Crystal & Symmetry & System & Method & Remark & Isotropic ¹³⁹La hyperfine coupling a [MHz] & Axial ¹³⁹La hyperfine coupling b (A∥ = a + 2b) [MHz] \\
\hline
hexagonal La2O3 & P-3m1 & C on O's site, charge 0, spin 1, on the O site with 6 La at a mean 2.73 Å, about C2h symmetry, nucleus: La with 6 O at 2.34 to 2.76 Å and 1 C at 2.79 Å, 2.79 Å from the atom with the most spin, mean of 4 alike & r2SCAN on HSE06 geometries & the isotropic part lacks core polarization & 51.8 & 14.1 \\